Calculated properties

N2O adsorbed on W(110), with half a layer of O in threefold hollows (2×1) (coverage 0.88 per nm², intact) was studied in rev-vdW-DF2 (remark: at best metastable, as a reacted form is lower in r2SCAN+rVV10), where its shortest interfacial N-W bond, adsorbate N to substrate W equals 2.05 Å.